DFT results

## Ba2SO (Pmma), P2/m order with 50% unlike pairs
HSE06 hybrid DFT results
remark: doubtful: a label or description may not fit the structure that was computed
energy relative to the Pnnm order: 4.786 meV/atom